Task: estimate the DFT-r2SCAN result for La6O8Se (#148).
Answer: mean atomic volume 18.3 A^3/atom

Q: What does r2SCAN+rVV10 give for Ba2In3Bi5 (Ibam)?
A: The mean atomic volume is 35.5 A^3/atom.

Q: What does DFT-r2SCAN give for ZrNbNi6 (#187)?
A: The mean atomic volume is 12.4 A^3/atom.

Task: estimate the DFT-r2SCAN result for CaLa4Ir (P21/m).
Answer: mean atomic volume 36.6 A^3/atom

Q: What does DFT-r2SCAN give for K2SnF6·H2O (#70)?
A: The mean atomic volume is 15.0 A^3/atom.

Task: estimate the DFT-r2SCAN result for Cs4Au2Te (I-42d).
Answer: mean atomic volume 47.6 A^3/atom

Q: What does DFT-r2SCAN give for Ni6Ge2B (#189)?
A: The mean atomic volume is 10.6 A^3/atom.

Q: What does r2SCAN+U give for Li2PbPuCl8 (#2)?
A: The mean atomic volume is 28.6 A^3/atom.

Q: What does r2SCAN+rVV10 give for ThOI (#166)?
A: The mean atomic volume is 26.3 A^3/atom.

Task: estimate the DFT-r2SCAN result for Fe3RuRh12 (#123).
Answer: mean atomic volume 13.5 A^3/atom

Q: What does r2SCAN+rVV10 give for Tl3Ce2CrSe6 (C2/m)?
A: The mean atomic volume is 28.2 A^3/atom.

Task: estimate the DFT-r2SCAN result for Ta4Rh5Ga (#47).
Answer: mean atomic volume 15.3 A^3/atom

Q: What does DFT-r2SCAN give for Pd5Sn2 (#72)?
A: The mean atomic volume is 16.8 A^3/atom.

Task: estimate the DFT-r2SCAN result for Sc4SnC2As (P-6m2).
Answer: mean atomic volume 17.3 A^3/atom

Q: What does DFT-r2SCAN give for Y4ZrPd15 (#123)?
A: The mean atomic volume is 16.9 A^3/atom.

Q: What does r2SCAN+rVV10 give for Rb6Sn3Cl14 (P3)?
A: The mean atomic volume is 35.8 A^3/atom.